At the GGA-PBEsol level, Co3NiAl8 in Pm-3m shows a formation energy of -0.3 eV/atom.